Within DFT-PBEsol, B8 MgTe is found to have a lowest optical phonon at the zone centre (negative if imaginary) of 94.09 cm⁻¹, a mean electronic relative permittivity of 9.041, a long-wavelength refractive index (mean over directions) of 3.007 and a birefringence (extraordinary less ordinary index) of 0.031.